First-principles data

Y<sub>3</sub>NiRh<sub>2</sub> in P-3m1 by r²SCAN, from the Fermi surface → mean plasma energy ħω_p 5.22 eV
HfCl in P4/nmm by r²SCAN+D4, from the Fermi surface → mean plasma energy ħω_p 3.41 eV
MgHf<sub>3</sub>N<sub>4</sub> in Pm-3m by r²SCAN, from the Fermi surface → mean plasma energy ħω_p 6.72 eV
LiTi3Pt2O in Fd-3m by r²SCAN, from the Fermi surface → mean plasma energy ħω_p 2.12 eV
Hg<sub>4</sub>Sn<sub>3</sub> in R-3m by r²SCAN, from the Fermi surface → mean plasma energy ħω_p 8.11 eV
hexagonal Sb2Te in P-3m1 by r²SCAN+rVV10, from the Fermi surface → mean plasma energy ħω_p 1.11 eV
Ti<sub>2</sub>GaN MAX phase by r²SCAN, from the Fermi surface → mean plasma energy ħω_p 3.82 eV
HfSe in P-6m2 by r²SCAN, from the Fermi surface → mean plasma energy ħω_p 0.99 eV